PBE0 run on SrCaHf₂O₆ in R3, rhombohedral finished: energy of formation = -3.44 eV per atom
r2SCAN+D4 run on WOF₄ in P-1, triclinic finished: energy of formation = -2.77 eV per atom [experiment: WOF4 (monoclinic, C2/m): formation enthalpy = -1394.5 kJ/mol (298 K)]
r²SCAN run on Rb₂NaFeF₆ in Fm-3m, cubic finished: energy of formation = -2.96 eV per atom
GGA-PBE run on PrOsSi₃ in I4mm, tetragonal finished: energy of formation = -0.60 eV per atom
r2SCAN+rVV10 run on Ba₅PbP₂ in C2/c, monoclinic, spin-paired calculation finished: energy of formation = -1.06 eV per atom
r2SCAN+U run on FeOsO4 in P312 finished: energy of formation = -1.37 eV per atom
r2SCAN+rVV10 run on Ag₃SI in R3, rhombohedral finished: energy of formation = -0.15 eV per atom
r2SCAN+rVV10 run on NaBaRh in Cmcm, orthorhombic finished: energy of formation = -0.09 eV per atom